Calculated properties

r2SCAN with HSE06 band edges run on Cd3MgO4 in P-43m, no. 215, oxygen vacancy, at the chemical potential limit most favorable to the defect (remark: further charges may be stable) finished: formation energy at the VBM for charge state 0 = 0.50 eV
r2SCAN with HSE06 band edges run on Hf2ON2 in I4/mmm, N vacancy, in the growth that favours it most (remark: further charges may be stable) finished: formation energy at the VBM for charge state +2 = -0.83 eV, formation energy at the VBM for charge state +1 = 0.30 eV
r2SCAN with HSE06 band edges run on tetragonal yttrium orthoniobate, yttrium-on-niobium antisite defect, at the chemical potential limit most favorable to the defect finished: formation energy at the VBM for charge state +1 = 2.50 eV, formation energy at the VBM for charge state -1 = 4.61 eV, formation energy at the VBM for charge state -2 = 5.73 eV
r2SCAN with HSE06 band edges run on GaCdCuS3 in Cm, no. 8, manganese incorporated on the copper sublattice, at the chemical potential limit most favorable to the defect (remark: further charges may be stable) finished: formation energy at the VBM for charge state +1 = -0.60 eV
r2SCAN with HSE06 band edges run on alpha-tellurium(IV) oxide, holmium incorporated on the tellurium sublattice, at the chemical potential limit most favorable to the defect finished: formation energy at the VBM for charge state +2 = 0.20 eV
r2SCAN with HSE06 band edges run on Nb13CuO33 in C2/m, no. 12, native niobium interstitial, at the chemical potential limit most favorable to the defect (remark: further charges may be stable; By its imaginary polar vibration the perfect crystal would distort at 0 K, and these numbers are for the undistorted form) finished: formation energy at the VBM for charge state +5 = -3.67 eV
r2SCAN with HSE06 band edges run on Ga3AlN4 in Cm, interstitial Ga, in the growth that favours it most finished: formation energy at the VBM for charge state +3 = 0.35 eV, formation energy at the VBM for charge state +2 = 3.01 eV, formation energy at the VBM for charge state +1 = 5.38 eV
r2SCAN with HSE06 band edges run on Zn7MgO8 in Cm, no. 8, native zinc interstitial, at the chemical potential limit most favorable to the defect (remark: further charges may be stable) finished: formation energy at the VBM for charge state +1 = 0.75 eV